{"formula": "monoclinic ordered K2Na0.5Li0.5P", "sg": "C2/m, #12", "xc": "PBEsol", "density ρ [g/cm^3]": 1.817, "mean nearest-neighbour distance [angstrom]": 3.051, "lattice constant a [angstrom]": 22.62, "length of lattice vector b [angstrom]": 5.021, "unit-cell parameter c [angstrom]": 8.650, "∠(a, c) of the conventional cell [°]": 112.5}
{"formula": "rhombohedral LaLuGa2O6", "sg": "R32, #155", "xc": "HSE06", "density ρ [g/cm^3]": 8.085, "mean nearest-neighbour distance [angstrom]": 2.029, "lattice constant a [angstrom]": 5.457, "unit-cell parameter c [angstrom]": 13.12, "average distance d_avg from La to the 3 nearest atoms [angstrom]": 2.349, "average distance d_avg from Lu to the 3 nearest atoms [angstrom]": 2.197}